Simulation summary

[r²SCAN+rVV10//rev-vdW-DF2] CHCHC(O)CHC(ads) on Ru(0001) (remark: the same calculation in rev-vdW-DF2 missed its lab check): formation energy relative to CH4(g), H2O(g) and H2(g) = 4.90 eV
[RPBE//rev-vdW-DF2] SiH3 adsorbed on the Mo(110) surface precovered with 5.3 × 10^14 Cl atoms/cm², 1.12 nm² cell (remark: the same calculation in rev-vdW-DF2 missed its lab check on clean surfaces; the layer rearranges into a higher form than its reference, and a lower one may exist): ΔE_form (ref. SiH4(g) and H2(g)) = -0.93 eV, shift in adsorption energy vs. the clean surface (positive if weaker) = 0.68 eV